Relaxed structures from a DFT study of interstitial C near the interface of Al2O3 on 4H-SiC(0001)

They can include metastable forms and reference structures, such as a clean host or a free molecule. Learned potentials proposed many of the starting structures, and made any amorphous part.

A periodic cell (Al50C76H4O81Si75, charge -3, net moment 1 μB), relaxed in r2SCAN:
286
Lattice="11.0974 0 0 -0.4268 11.0892 0 0.2194 0.2714 24.2736" pbc="T T T"
C 8.173 0.733 0.149
C 2.293 2.297 0.137
C 7.311 3.692 0.24
C 4.315 4.448 0.194
C 6.492 6.63 0.241
C 0.415 8.164 0.208
C 5.189 1.46 0.287
C 1.26 5.141 0.281
C 3.414 7.469 0.276
C 8.669 8.89 0.28
C 5.572 9.563 0.288
C 2.594 10.317 0.253
C 0.067 0.048 0.434
C 10.275 3.049 0.361
C 9.445 5.944 0.448
Si 0.499 1.815 0.733
Si 6.475 0.211 0.819
Si 3.464 0.952 0.804
Si 8.589 2.468 0.832
Si 5.597 3.223 0.826
Si 4.743 6.173 0.769
Si 1.683 6.944 0.803
Si 6.891 8.364 0.828
Si 2.646 3.985 0.898
Si 7.723 5.405 0.906
Si 0.906 9.851 0.861
Si 9.011 10.647 0.86
Si 9.903 7.662 0.984
Si 3.88 9.154 0.962
Si 10.684 4.698 1.052
C 6.457 0.261 2.747
C 3.46 1.01 2.738
C 0.513 1.766 2.725
C 5.592 3.227 2.75
C 4.732 6.198 2.722
C 1.736 6.913 2.749
C 8.578 2.475 2.763
C 2.608 3.979 2.784
C 7.723 5.432 2.805
C 6.905 8.396 2.754
C 3.886 9.147 2.832
C 0.897 9.873 2.787
C 9.011 10.63 2.777
C 10.716 4.716 2.893
C 9.87 7.671 2.852
Si 1.759 0.519 3.375
Si 9.882 1.271 3.371
Si 6.875 1.989 3.378
Si 3.891 2.732 3.378
Si 0.912 3.47 3.421
Si 8.991 4.197 3.432
Si 6.004 4.956 3.385
Si 3.036 5.711 3.382
Si 8.155 7.165 3.422
Si 5.18 7.91 3.385
Si 2.173 8.642 3.406
Si 10.292 9.405 3.42
Si 7.305 10.129 3.39
Si 4.318 10.879 3.394
Si 0.054 6.443 3.457
C 1.753 0.525 5.293
C 9.869 1.275 5.292
C 6.869 2.003 5.293
C 3.886 2.745 5.293
C 0.905 3.479 5.32
C 8.998 4.219 5.328
C 6.008 4.968 5.297
C 3.032 5.709 5.299
C 0.05 6.447 5.345
C 8.151 7.18 5.323
C 5.172 7.919 5.3
C 2.175 8.65 5.314
C 10.287 9.408 5.317
C 7.299 10.136 5.298
C 4.31 10.883 5.3
Si 6.443 0.28 5.918
Si 3.455 1.022 5.917
Si 0.477 1.755 5.926
Si 8.573 2.495 5.927
Si 5.594 3.243 5.916
Si 2.611 3.981 5.923
Si 10.715 4.714 5.94
Si 7.717 5.457 5.934
Si 4.737 6.201 5.93
Si 1.757 6.934 5.95
Si 9.86 7.684 5.94
Si 6.871 8.416 5.936
Si 3.887 9.154 5.925
Si 0.9 9.891 5.929
Si 9.007 10.64 5.92
C 6.434 0.284 7.808
C 3.452 1.03 7.81
C 0.472 1.76 7.821
C 8.564 2.504 7.825
C 5.596 3.258 7.814
C 2.605 3.99 7.822
C 10.71 4.722 7.831
C 7.723 5.47 7.824
C 4.735 6.211 7.83
C 1.755 6.937 7.843
C 9.858 7.692 7.822
C 6.863 8.426 7.831
C 3.881 9.165 7.833
C 0.9 9.89 7.824
C 9.003 10.644 7.811
Si 8.134 0.771 8.442
Si 5.163 1.53 8.43
Si 2.181 2.265 8.447
Si 10.277 2.99 8.444
Si 10.717 11.118 8.449
Si 7.298 3.761 8.473
Si 4.312 4.485 8.454
Si 1.32 5.214 8.471
Si 9.43 5.973 8.457
Si 6.447 6.698 8.472
Si 3.457 7.445 8.48
Si 0.468 8.164 8.47
Si 8.572 8.921 8.458
Si 5.586 9.658 8.479
Si 2.598 10.401 8.466
C 8.115 0.768 10.328
C 5.157 1.552 10.299
C 10.263 2.986 10.329
C 9.441 5.998 10.33
C 8.567 8.933 10.337
C 10.719 11.108 10.341
C 2.181 2.279 10.353
C 7.303 3.786 10.403
C 4.304 4.489 10.352
C 1.31 5.21 10.379
C 6.449 6.706 10.358
C 3.448 7.455 10.39
C 0.472 8.155 10.369
C 5.576 9.671 10.394
C 2.591 10.419 10.374
Si 0.465 1.758 10.914
Si 8.549 2.483 10.906
Si 8.99 10.649 10.944
Si 6.401 0.321 10.99
Si 3.467 1.065 10.961
Si 5.587 3.265 10.959
Si 2.596 4.002 10.969
Si 10.671 4.729 10.964
Si 4.749 6.219 10.971
Si 1.745 6.921 11.007
Si 9.846 7.719 10.996
Si 6.863 8.431 11.015
Si 3.871 9.188 11.013
Si 0.895 9.869 10.993
Si 7.769 5.545 11.054
H 0.492 1.726 12.39
O 8.446 2.333 12.545
H 4.729 6.185 12.461
O 6.201 0.476 12.627
O 3.586 1.166 12.624
O 5.538 3.187 12.62
O 2.682 4.021 12.636
O 10.545 4.7 12.551
O 9.743 7.903 12.647
O 6.903 8.328 12.612
O 0.869 9.647 12.638
O 9.077 10.732 12.576
O 7.979 5.758 12.672
O 1.835 6.882 12.673
O 3.773 9.339 12.654
Al 3.868 2.895 13.628
Al 8.088 7.464 13.59
Al 4.255 10.946 13.552
Al 6.874 2.276 13.686
Al 9.359 4.18 13.738
Al 9.565 1.077 13.763
Al 1.989 8.55 13.787
Al 10.198 9.427 13.786
Al 2.494 5.524 13.975
O 10.315 2.675 14.162
O 7.713 3.757 14.443
O 10.525 11.158 14.42
O 7.974 1.023 14.632
O 5.014 1.889 14.643
O 2.683 10.264 14.627
O 3.814 4.443 14.703
O 8.713 8.882 14.676
O 2.039 1.878 14.807
O 2.828 7.187 14.802
O 0.464 8.719 14.892
O 1.154 4.724 14.988
Al 1.121 11.241 14.952
Al 0.689 2.967 15.072
O 5.228 10.447 15.063
O 9.662 5.305 15.153
O 7.504 6.828 15.21
Al 7.647 5.094 15.628
Al 6.671 11.212 15.833
Al 0.057 5.654 16.057
Al 3.901 9.745 16.076
Al 8.136 8.33 16.29
Al 4.765 1.642 16.384
O 6.143 4.314 16.422
Al 4.423 4.587 16.365
O 10.998 2.56 16.65
Al 3.002 7.29 16.591
O 0.636 10.859 16.691
O 4.675 8.297 16.793
Al 0.483 8.686 16.773
O 6.447 1.513 16.855
O 1.085 6.873 16.902
O 2.363 9.021 16.905
O 7.375 10.019 16.948
O 3.598 11.268 16.97
O 4.023 3.015 17.179
O 3.913 5.964 17.234
O 9.745 8.385 17.152
O 8.306 4.598 17.276
Al 7.066 3.139 17.539
Al 0.31 1.177 17.711
Al 9.909 3.519 17.746
O 7.366 7.292 17.746
O 10.502 5.233 17.755
Al 2.105 10.809 17.813
O 8.622 2.324 17.979
O 1.751 4.366 17.951
O 1.971 1.436 18.198
Al 5.608 7.677 18.199
Al 2.712 3.035 18.346
Al 8.716 6.102 18.304
O 0.52 9.032 18.677
Al 7.07 10.254 18.737
Al 0.914 5.631 18.773
O 9.978 11.265 18.844
Al 9.891 8.702 18.992
O 5.57 9.426 19.028
O 10.662 2.624 19.212
O 6.356 3.43 19.215
Al 9.153 1.435 19.443
O 9.849 6.987 19.412
O 2.564 10.295 19.388
O 7.442 0.767 19.535
O 5.468 6.41 19.591
O 8.244 9.27 19.578
O 8.226 5.284 19.802
O 1.643 6.857 19.833
Al 1.867 8.655 19.884
Al 6.514 5.031 20.011
Al 4.216 10.168 20.002
O 4.806 0.993 20.093
O 2.722 3.083 20.112
O 3.632 8.338 20.15
Al 6.225 2.021 20.357
Al 0.903 2.893 20.449
O 0.582 4.728 20.447
Al 10.509 10.986 20.616
O 10.187 9.289 20.939
C 1.419 0.905 21.023
Al 9.489 6.13 20.992
Al 4.378 7.033 20.957
O 9.511 0.776 21.144
Al 3.617 1.949 21.152
Al 1.45 5.959 21.445
Al 8.429 9.075 21.42
O 4.959 3.072 21.527
O 2.499 0.605 21.697
O 3.387 5.693 21.654
O 8.276 7.299 21.691
O 1.492 9.075 21.664
O 7.44 2.279 21.756
O 6.559 5.113 21.838
O 4.296 10.266 21.811
O 10.964 6.86 21.856
O 5.701 7.823 21.895
O 0.249 2.529 22.006
O 7.138 10.22 22.004
O 9.308 4.62 22.102
Al 8.273 0.782 22.405
Al 7.715 3.889 22.548
Al -0.027 8.517 22.497
Al 4.074 4.247 22.572
Al 6.875 6.733 22.574
Al 5.611 9.47 22.634
Al 2.775 9.819 22.665
Al 10.816 3.913 22.809
O 2.926 2.859 22.99
O 1.162 5.087 23.11
O 9.334 9.184 23.127
O 3.532 8.176 23.154
H 5.415 1.746 23.463
H 9.749 6.238 23.636

A periodic cell (Al50C76H4O81Si75, charge -1, net moment 1 μB), relaxed in r2SCAN:
286
Lattice="11.0974 0 0 -0.4268 11.0892 0 0.2194 0.2714 24.2736" pbc="T T T"
C 8.227 0.759 0.104
C 0.207 0.089 0.235
C 10.372 3.078 0.217
C 7.342 3.717 0.241
C 4.34 4.467 0.211
C 6.514 6.658 0.205
C 0.481 8.203 0.161
C 8.713 8.903 0.244
C 5.614 9.6 0.245
C 5.229 1.492 0.306
C 2.303 2.342 0.308
C 3.492 7.521 0.309
C 2.671 10.341 0.282
C 1.33 5.238 0.387
C 9.492 5.965 0.424
Si 6.525 0.236 0.809
Si 0.544 1.857 0.83
Si 8.65 2.497 0.78
Si 4.785 6.2 0.794
Si 6.927 8.398 0.801
Si 9.089 10.671 0.794
Si 3.52 0.971 0.867
Si 5.635 3.248 0.854
Si 7.758 5.437 0.889
Si 1.752 7.012 0.856
Si 0.988 9.874 0.888
Si 2.69 4.047 0.986
Si 9.957 7.692 0.962
Si 3.952 9.202 0.994
Si 10.746 4.734 1.06
C 6.508 0.29 2.733
C 0.538 1.798 2.745
C 8.636 2.509 2.721
C 4.775 6.227 2.731
C 6.947 8.426 2.728
C 9.079 10.663 2.718
C 3.505 1.042 2.772
C 5.632 3.258 2.76
C 2.651 4.023 2.84
C 7.76 5.465 2.785
C 1.789 6.971 2.776
C 9.919 7.7 2.828
C 0.941 9.909 2.785
C 10.748 4.737 2.889
C 3.941 9.184 2.852
Si 1.8 0.55 3.394
Si 9.914 1.296 3.371
Si 6.925 2.019 3.364
Si 3.935 2.766 3.412
Si 0.946 3.505 3.448
Si 9.025 4.227 3.426
Si 6.046 4.988 3.393
Si 3.08 5.756 3.416
Si 8.197 7.196 3.406
Si 5.229 7.942 3.394
Si 2.224 8.688 3.432
Si 10.336 9.434 3.411
Si 7.361 10.158 3.363
Si 4.372 10.911 3.414
Si 0.096 6.477 3.456
C 1.786 0.555 5.298
C 9.899 1.299 5.285
C 6.909 2.031 5.279
C 3.922 2.774 5.31
C 0.935 3.507 5.331
C 9.029 4.244 5.318
C 6.044 4.996 5.297
C 3.068 5.744 5.316
C 0.084 6.474 5.339
C 8.187 7.207 5.306
C 5.211 7.946 5.302
C 2.211 8.687 5.326
C 10.321 9.436 5.306
C 7.342 10.163 5.277
C 4.352 10.914 5.309
Si 6.486 0.307 5.914
Si 3.491 1.05 5.927
Si 0.505 1.781 5.932
Si 8.605 2.521 5.924
Si 5.632 3.269 5.918
Si 2.644 4.011 5.936
Si 10.742 4.742 5.943
Si 7.751 5.485 5.931
Si 4.775 6.23 5.939
Si 9.891 7.71 5.935
Si 6.909 8.443 5.929
Si 3.926 9.183 5.933
Si 0.93 9.921 5.935
Si 9.039 10.665 5.919
Si 1.788 6.966 5.957
C 6.465 0.307 7.806
C 3.478 1.054 7.815
C 0.496 1.784 7.822
C 8.589 2.528 7.82
C 5.624 3.279 7.812
C 2.631 4.013 7.827
C 10.733 4.746 7.831
C 7.751 5.495 7.819
C 4.764 6.234 7.832
C 1.777 6.961 7.846
C 9.882 7.716 7.817
C 6.892 8.449 7.824
C 3.909 9.188 7.835
C 0.923 9.916 7.825
C 9.026 10.669 7.811
Si 8.159 0.799 8.444
Si 5.19 1.551 8.43
Si 10.299 3.013 8.441
Si 10.738 11.144 8.449
Si 2.204 2.288 8.45
Si 7.322 3.785 8.466
Si 4.34 4.506 8.453
Si 1.343 5.235 8.469
Si 9.454 5.997 8.458
Si 6.475 6.721 8.469
Si 3.482 7.465 8.476
Si 0.488 8.19 8.466
Si 8.596 8.944 8.454
Si 5.615 9.679 8.476
Si 2.623 10.423 8.463
C 8.129 0.796 10.34
C 5.175 1.568 10.302
C 10.276 3.003 10.324
C 9.457 6.016 10.334
C 8.581 8.954 10.335
C 10.732 11.133 10.341
C 2.196 2.299 10.361
C 7.317 3.806 10.392
C 4.326 4.506 10.352
C 1.326 5.223 10.377
C 6.47 6.72 10.358
C 3.463 7.468 10.381
C 0.483 8.179 10.365
C 5.596 9.685 10.393
C 2.609 10.438 10.367
Si 0.476 1.781 10.917
Si 8.56 2.514 10.904
Si 9.001 10.671 10.935
Si 6.414 0.333 10.991
Si 3.481 1.081 10.958
Si 5.606 3.28 10.951
Si 2.619 4.022 10.96
Si 10.686 4.74 10.964
Si 7.784 5.553 11.048
Si 4.767 6.236 10.968
Si 1.753 6.937 10.983
Si 9.856 7.737 10.991
Si 6.88 8.442 11.015
Si 3.885 9.198 10.991
Si 0.909 9.895 10.978
H 0.491 1.753 12.397
O 10.547 4.665 12.547
H 4.739 6.2 12.46
O 6.199 0.472 12.633
O 3.593 1.176 12.63
O 8.435 2.433 12.563
O 5.554 3.194 12.625
O 2.739 4.044 12.64
O 1.812 6.888 12.646
O 9.728 7.909 12.645
O 6.907 8.302 12.612
O 3.773 9.328 12.636
O 0.881 9.692 12.626
O 9.06 10.75 12.572
O 7.99 5.701 12.687
Al 4.251 10.919 13.524
Al 3.929 2.902 13.601
Al 8.076 7.443 13.608
Al 6.863 2.293 13.705
Al 9.266 4.165 13.664
Al 1.982 8.525 13.704
Al 9.548 1.081 13.776
Al 10.137 9.427 13.754
Al 2.514 5.47 13.941
O 10.261 2.679 14.202
O 10.479 11.14 14.428
O 7.643 3.756 14.545
O 7.944 1.03 14.622
O 2.68 10.214 14.606
O 5 1.869 14.658
O 2.874 7.154 14.713
O 8.668 8.887 14.675
O 3.826 4.382 14.771
O 0.434 8.691 14.814
O 1.984 1.795 14.868
O 1.162 4.674 14.948
Al 1.097 11.16 14.875
O 9.6 5.353 15.025
Al 0.652 2.914 15.093
O 5.204 10.403 15.07
O 7.45 6.856 15.255
Al 7.681 5.138 15.677
Al 6.643 11.204 15.804
Al -0.008 5.659 15.879
Al 3.869 9.672 16.037
Al 8.044 8.371 16.289
Al 4.675 1.515 16.361
Al 4.313 4.451 16.477
Al 2.938 7.279 16.465
O 6.103 4.389 16.644
O 0.58 10.704 16.624
O 10.964 2.465 16.693
O 1.054 6.888 16.72
Al 0.395 8.665 16.665
O 4.567 8.125 16.796
O 2.313 8.957 16.844
O 6.362 1.439 16.865
O 7.364 10.069 16.947
O 3.533 11.148 16.99
O 9.678 8.399 17.127
O 3.255 5.697 17.224
O 4.015 2.859 17.302
O 8.508 4.921 17.285
Al 0.322 1.016 17.549
O 11.053 4.946 17.515
Al 6.854 3.019 17.602
Al 9.894 3.626 17.701
O 7.148 7.484 17.82
Al 2.024 10.574 17.809
O 8.51 2.507 17.945
Al 1.581 5.547 18.134
O 1.912 1.181 18.257
Al 8.336 6.28 18.393
Al 5.357 7.83 18.396
O 0.517 8.952 18.621
O 2.003 3.912 18.671
Al 7.082 10.323 18.729
O 10.33 0.365 18.812
Al 3.092 2.383 18.804
Al 9.882 8.632 18.951
O 5.525 9.585 19.036
O 6.19 3.377 19.284
O 9.681 6.941 19.337
Al 9.069 1.631 19.434
O 10.432 2.909 19.351
O 2.595 10.069 19.363
O 7.388 0.843 19.55
O 5.447 6.259 19.504
O 3.701 7.93 19.606
O 8.287 9.364 19.575
O 4.596 1.157 19.678
O 1.549 6.542 19.66
Al 1.928 8.405 19.724
O 8.081 5.27 19.832
Al 0.939 3.308 19.931
Al 4.188 10.45 19.858
Al 6.421 4.942 20.044
Al 6.004 2.008 20.425
O 2.373 2.452 20.467
Al 10.352 11.007 20.519
Al 4.368 6.902 20.815
Al 9.347 6.128 20.934
O 10.208 9.291 20.919
O 1.3 0.239 20.972
O 9.515 0.958 21.152
O 0.594 4.399 21.195
Al 1.441 5.994 21.424
Al 8.41 9.067 21.428
O 3.381 5.629 21.601
O 8.171 7.296 21.644
O 1.664 8.589 21.558
O 4.71 2.802 21.662
O 5.624 7.796 21.747
O 4.189 10.291 21.658
Al 3.162 1.817 21.841
O 7.29 2.275 21.778
O 10.856 6.784 21.754
O 6.387 5.039 21.867
O 7.094 10.217 21.963
O 9.207 4.631 22.076
C 1.751 0.283 22.224
Al 8.213 0.794 22.373
Al -0.007 8.448 22.416
Al 6.773 6.728 22.538
Al 7.651 3.871 22.568
Al 4.074 4.252 22.612
Al 5.49 9.434 22.588
Al 2.704 9.724 22.669
Al 10.85 4.297 22.759
O 0.557 0.374 23.024
O 2.712 2.97 23.133
O 9.337 9.117 23.085
O 1.227 5.357 23.239
O 3.716 8.277 23.189
H 5.452 1.778 23.484
H 9.75 6.293 23.61

A periodic cell (Al50C76H4O81Si75, charge -1, net moment 1 μB), relaxed in r2SCAN:
286
Lattice="11.0974 0 0 -0.4268 11.0892 0 0.2194 0.2714 24.2736" pbc="T T T"
C 8.191 0.764 0.116
C 10.33 3.056 0.191
C 7.314 3.717 0.232
C 4.306 4.45 0.234
C 6.511 6.639 0.239
C 0.44 8.202 0.211
C 0.075 0.026 0.262
C 5.197 1.477 0.296
C 2.26 2.298 0.254
C 3.434 7.487 0.27
C 8.664 8.883 0.316
C 5.609 9.577 0.279
C 2.654 10.321 0.304
C 1.297 5.201 0.361
C 9.472 5.959 0.441
Si 6.502 0.235 0.817
Si 0.493 1.801 0.775
Si 8.613 2.488 0.779
Si 5.611 3.231 0.847
Si 4.756 6.186 0.778
Si 1.705 6.99 0.849
Si 3.491 0.959 0.856
Si 7.743 5.42 0.912
Si 6.909 8.366 0.867
Si 0.939 9.868 0.899
Si 9.017 10.655 0.865
Si 2.645 4.003 0.978
Si 10.714 4.708 1.045
Si 9.928 7.68 1.002
Si 3.927 9.159 0.991
C 6.478 0.269 2.739
C 0.505 1.763 2.717
C 8.609 2.491 2.722
C 4.746 6.206 2.723
C 3.476 1.02 2.763
C 5.608 3.235 2.755
C 2.619 3.987 2.83
C 7.74 5.441 2.801
C 1.755 6.936 2.772
C 6.914 8.399 2.771
C 3.914 9.147 2.846
C 0.915 9.889 2.797
C 9.024 10.634 2.768
C 10.723 4.707 2.878
C 9.892 7.675 2.861
Si 1.771 0.527 3.388
Si 9.885 1.272 3.372
Si 6.9 1.998 3.366
Si 3.912 2.739 3.404
Si 0.915 3.468 3.433
Si 9.003 4.202 3.43
Si 6.021 4.964 3.388
Si 3.051 5.725 3.404
Si 8.174 7.17 3.429
Si 5.198 7.91 3.408
Si 2.192 8.658 3.427
Si 10.307 9.412 3.427
Si 7.321 10.134 3.395
Si 4.341 10.884 3.406
Si 0.07 6.446 3.461
C 1.764 0.533 5.295
C 9.879 1.277 5.287
C 6.889 2.005 5.28
C 3.904 2.747 5.303
C 0.914 3.478 5.321
C 9.011 4.218 5.321
C 6.024 4.97 5.293
C 3.048 5.714 5.307
C 0.064 6.443 5.342
C 8.166 7.181 5.321
C 5.186 7.918 5.309
C 2.19 8.658 5.322
C 10.3 9.412 5.318
C 7.313 10.137 5.297
C 4.328 10.886 5.303
Si 6.461 0.282 5.918
Si 3.47 1.024 5.921
Si 0.486 1.756 5.93
Si 8.587 2.496 5.925
Si 5.613 3.243 5.914
Si 2.624 3.982 5.925
Si 10.725 4.713 5.941
Si 7.732 5.458 5.931
Si 4.754 6.201 5.935
Si 1.769 6.937 5.949
Si 9.873 7.684 5.938
Si 6.886 8.415 5.938
Si 3.902 9.156 5.93
Si 0.912 9.897 5.932
Si 9.018 10.642 5.923
C 6.448 0.281 7.807
C 3.466 1.028 7.81
C 0.482 1.76 7.82
C 8.576 2.501 7.82
C 5.612 3.252 7.808
C 2.618 3.985 7.818
C 10.721 4.717 7.828
C 7.738 5.468 7.817
C 4.752 6.206 7.827
C 1.765 6.934 7.836
C 9.87 7.691 7.817
C 6.878 8.421 7.828
C 3.893 9.161 7.829
C 0.911 9.892 7.822
C 9.011 10.646 7.812
Si 8.143 0.774 8.445
Si 5.177 1.525 8.427
Si 2.193 2.261 8.445
Si 10.286 2.986 8.442
Si 4.328 4.479 8.443
Si 10.725 11.119 8.444
Si 7.313 3.759 8.46
Si 1.333 5.208 8.458
Si 9.443 5.971 8.451
Si 6.463 6.692 8.468
Si 3.469 7.436 8.463
Si 0.478 8.163 8.458
Si 8.583 8.92 8.452
Si 5.599 9.65 8.47
Si 2.612 10.399 8.458
C 8.117 0.772 10.341
C 5.172 1.543 10.299
C 10.267 2.978 10.328
C 4.322 4.478 10.339
C 9.455 5.992 10.325
C 8.574 8.932 10.332
C 10.724 11.109 10.332
C 2.193 2.272 10.356
C 7.317 3.785 10.38
C 1.325 5.197 10.363
C 6.466 6.692 10.36
C 3.456 7.434 10.364
C 0.482 8.153 10.355
C 5.584 9.648 10.38
C 2.605 10.413 10.366
Si 0.472 1.756 10.912
Si 8.548 2.491 10.909
Si 5.611 3.258 10.93
Si 2.617 3.996 10.945
Si 8.993 10.652 10.931
Si 6.402 0.292 10.986
Si 3.482 1.058 10.959
Si 10.69 4.72 10.951
Si 7.787 5.529 11.045
Si 4.76 6.207 10.957
Si 1.75 6.91 10.971
Si 9.855 7.715 10.976
Si 6.874 8.417 11.008
Si 3.875 9.158 10.971
Si 0.901 9.873 10.962
H 0.501 1.722 12.389
H 4.722 6.175 12.449
O 10.586 4.674 12.536
O 6.173 0.367 12.617
O 3.613 1.153 12.633
O 8.414 2.427 12.568
O 5.581 3.2 12.601
O 2.743 4.024 12.625
O 1.83 6.865 12.639
O 9.742 7.899 12.63
O 6.912 8.287 12.607
O 3.747 9.257 12.622
O 0.866 9.67 12.61
O 9.066 10.749 12.566
O 8.022 5.685 12.681
Al 4.244 10.839 13.483
Al 3.96 2.919 13.567
Al 8.117 7.461 13.585
Al 9.311 4.192 13.66
Al 1.994 8.513 13.693
Al 10.191 9.445 13.715
Al 9.546 1.083 13.767
Al 6.88 2.371 13.752
Al 2.534 5.479 13.907
O 10.284 2.681 14.158
O 10.516 11.165 14.395
O 7.936 1.052 14.633
O 5.087 1.97 14.635
O 7.699 3.802 14.577
O 8.72 8.93 14.641
O 2.682 10.199 14.576
O 3.891 4.445 14.71
O 2.876 7.142 14.724
O 2.042 1.816 14.84
O 0.452 8.683 14.795
O 1.224 4.657 14.945
Al 1.131 11.186 14.863
O 9.703 5.342 15.034
Al 0.677 2.906 15.051
O 5.161 10.433 15.093
O 7.545 6.88 15.231
Al 7.802 5.186 15.708
Al 6.623 11.224 15.808
Al 0.087 5.619 15.928
Al 3.83 9.693 16.065
Al 4.643 1.52 16.267
Al 8.158 8.432 16.256
Al 4.369 4.492 16.405
Al 2.91 7.255 16.476
O 10.978 2.465 16.638
Al 0.411 8.692 16.635
O 0.609 10.729 16.584
O 6.155 4.437 16.679
O 1.045 6.909 16.753
O 4.57 8.069 16.839
O 2.329 8.948 16.825
O 6.291 1.433 16.882
O 7.322 10.05 16.923
O 3.423 11.221 16.93
O 3.944 2.901 17.141
O 9.74 8.517 17.163
O 8.708 5.045 17.281
O 3.242 5.646 17.252
Al 0.201 0.972 17.51
Al 6.811 3.002 17.616
O 0.144 4.842 17.57
Al 9.897 3.622 17.65
O 7.341 7.449 17.722
Al 1.966 10.596 17.85
O 8.464 2.545 17.859
Al 5.672 7.732 18.209
O 1.778 1.196 18.335
Al 1.678 5.489 18.265
Al 8.647 6.432 18.377
O 10.068 0.277 18.54
Al 3.043 2.39 18.577
O 0.613 9.157 18.631
Al 7.108 10.341 18.722
Al 9.943 9.023 19.047
O 5.642 9.366 19.005
O 2.116 3.848 19.068
O 2.842 10.045 19.223
O 10.334 2.901 19.258
O 6.218 3.5 19.286
Al 9.062 1.549 19.352
O 9.868 7.198 19.388
O 7.287 0.86 19.524
O 5.441 6.423 19.526
O 8.237 9.351 19.6
O 1.652 6.639 19.671
Al 1.896 8.501 19.742
O 4.104 1.665 19.801
O 8.216 5.453 19.785
Al 0.718 3.287 20.019
Al 6.547 5.106 19.974
Al 4.294 9.718 20.033
O 3.583 8.112 20.277
Al 5.822 2.192 20.45
Al 9.522 6.291 20.942
O 10.199 9.594 21.008
O 1.266 2.035 21.056
O 0.396 4.625 21.067
Al 4.469 6.904 21.064
C 1.383 10.684 21.124
O 9.577 1.161 21.153
Al 11.211 0.444 21.398
Al 8.505 9.171 21.412
Al 3.065 1.946 21.486
Al 1.458 6.027 21.461
O 1.577 9.283 21.532
O 4.636 2.998 21.636
O 8.276 7.377 21.627
O 3.36 5.628 21.654
O 4.536 10.259 21.686
O 7.215 2.351 21.768
O 6.466 5.164 21.8
O -0.036 7.075 21.78
O 2.383 11.325 21.843
O 5.744 7.849 21.906
O 7.257 10.337 21.98
O 9.197 4.76 22.107
Al 8.251 0.934 22.352
Al 7.637 3.946 22.545
Al -0.083 8.758 22.549
Al 6.946 6.767 22.578
Al 5.812 9.523 22.627
Al 3.977 4.255 22.689
Al 10.813 4.267 22.729
Al 3.014 9.855 22.741
O 2.737 2.888 23.08
O 3.488 8.135 23.119
O -0.168 11.119 23.111
O 1.207 5.268 23.2
O 9.251 9.032 23.171
H 5.409 1.76 23.474
H 9.742 6.318 23.63
